- Mo3VS6Se2 [Pm], neutral selenium vacancy (next to 1 Mo and 2 V), 24-atom cell, from the pure elements: TPSS (remark: doubtful: it includes the strain energy of another functional's geometry) formation energy 2.06 eV
- Ag2HgBr4 [I-4]: r2SCAN+SOC ΔHf -0.58 eV/atom
- CrIr5 [P-62m]: SevenNet-l3i5 (machine-learned potential) (remark: without LO-TO splitting) highest Γ-point phonon frequency 251 cm⁻¹
- Sc6IrCo5 [C2/m]: DFT (r2SCAN) (remark: doubtful) maximum spin magnetic moment on a single atom 1.127 μ_B
- CaRuSn(100) [P4/nmm], 9.0 Å film: HISS workfunction 3.61 eV
- CdZn5Se4Te2 [P31m]: SevenNet-l3i5 (machine-learned potential) bulk modulus 50 GPa
- V2GaC [P63/mmc], (10-10) surface, 7.5 Å film: HISS (remark: doubtful: it includes the strain energy of another functional's geometry) γ_surf 3.26 J/m^2
- Ba4Ni [Fdd2], neutral H interstitial, 30-atom cell: DFT (r2SCAN) DOS within ~0.4 eV of EF 0.896 states/eV per atom
- Hf2PdAg3 [P4mm], palladium-site gold, 1 in 4: PET-OMat-S (machine-learned potential) substitution energy E_sub 0.47 eV
- Ga2S2Te [I4_1md], gallium-site beryllium, 1 in 16: r2SCAN+D3(BJ) (remark: doubtful: it includes the strain energy of another functional's geometry) substitution energy E_sub 0.76 eV
- In2GaTe2Se(100) [I4mm], 4.2 Å film: HISS (remark: doubtful) workfunction 5.13 eV
- La7NdRh2Ag6 [Fmm2]: DFT (PBEsol) DOS within ~0.4 eV of EF 1.242 states/eV per atom, DOS spin polarization near EF 29.42 %, maximum spin magnetic moment on a single atom 3.168 μ_B